Simulation summary

- hydroxyl-covered MgO(111) bearing 13.1 bridge-bonded OH per nm², surface Mg atom (bonded to 5 O, and to O of the adsorbate; 1.1 Å below the adsorbate-free surface's top heavy atom; one of 3 alike) beside the adsorbed product of the step OH* + CF3COOH → O2CCF3* + H2O, adsorption density 1.09 nm⁻²: PBEsol ΔSCF on r²SCAN+rVV10 geometries (remark: its lab check passed, but had no case like this; the product may have lower forms) binding energy offset of the magnesium 2p3/2 photoemission peak from the substrate's own peak 0.40 eV
- OH-terminated α-cristobalite SiO2(101) bearing 4.9 single Si–OH groups per square nanometer, Mg atom (in HMgO; bonded to O, and to 3 O of the surface) of the adsorbed product of the step O-Mg(C5H5)* + H2O → O-Mg(OH)* + CpH (earlier: MgCp2 binds at O-H and loses Cp as CpH), adsorption density 0.61 nm⁻²: PBEsol ΔSCF on r²SCAN+rVV10 geometries (remark: not checked against measurements; the product may have lower forms) core-level Mg 2p3/2 binding-energy shift (relative to Mg bonded to 10 C in gaseous MgCp2) 0.02 eV
- NH2/NH-terminated β-Si3N4(0001) with 6.0 NH2 nm⁻² and 6.0 NH nm⁻², Mg atom (in C5H5Mg; bonded to 2 C, and to 3 N of the surface) of the adsorbed product of the step N-H* + MgCp2 → N-Mg(C5H5)* + CpH, adsorption density 0.67 nm⁻²: r²SCAN ΔSCF on r²SCAN+rVV10 geometries (remark: not checked against measurements; the product may have lower forms) core-level Mg 2p3/2 binding-energy shift (relative to Mg bonded to 10 C in gaseous MgCp2) -2.65 eV, initial-state part of the Mg 2p3/2 shift (relative to Mg bonded to 10 C in gaseous MgCp2) -1.49 eV, final-state (screening) part of the Mg 2p3/2 shift (relative to Mg bonded to 10 C in gaseous MgCp2) -1.16 eV
- bare (111)-oriented rhodium surface, Mg atom (in C5H5Mg; bonded to 5 C, and to 3 Rh of the surface) of reacted MgCp2 (split into C5H5Mg (on Rh) and C5H5 (on Rh)), adsorption density 1.01 nm⁻²: r²SCAN ΔSCF on r²SCAN+rVV10 geometries (remark: not checked against measurements; other products may be lower) core-level Mg 2p3/2 binding-energy shift (relative to Mg bonded to 10 C in gaseous MgCp2, after adding the adsorbate-free surface's work function) -2.03 eV, initial-state part of the Mg 2p3/2 shift (relative to Mg bonded to 10 C in gaseous MgCp2, after adding the adsorbate-free surface's work function) 0.54 eV, final-state (screening) part of the Mg 2p3/2 shift (relative to Mg bonded to 10 C in gaseous MgCp2, after adding the adsorbate-free surface's work function) -2.57 eV
- bare, unpassivated (110) RuAl, Mg atom (bonded to 4 C, and to 2 Ru of the surface) of intact adsorbed MgCp2, adsorption density 1.00 nm⁻²: r²SCAN ΔSCF on r²SCAN+rVV10 geometries (remark: not checked against measurements; partly dissociated, with a bond stretched by over 18%; at best metastable, as a reacted form is lower) core-level Mg 2p3/2 binding-energy shift (relative to Mg bonded to 10 C in gaseous MgCp2, after adding the adsorbate-free surface's work function) -1.67 eV, initial-state part of the Mg 2p3/2 shift (relative to Mg bonded to 10 C in gaseous MgCp2, after adding the adsorbate-free surface's work function) 0.88 eV, final-state (screening) part of the Mg 2p3/2 shift (relative to Mg bonded to 10 C in gaseous MgCp2, after adding the adsorbate-free surface's work function) -2.55 eV
- H-covered Si(100)-p(2×1) with all dimers doubly occupied (one H per dimer Si), Mg atom (in C5H5Mg; bonded to 5 C, and to Si of the surface) of the adsorbed product of the step Si-H* + MgCp2 → Si-Mg(C5H5)* + CpH, adsorption density 0.85 nm⁻²: PBEsol ΔSCF on r²SCAN+rVV10 geometries (remark: not checked against measurements; the product may have lower forms) core-level Mg 2p3/2 binding-energy shift (relative to Mg bonded to 10 C in gaseous MgCp2) -1.29 eV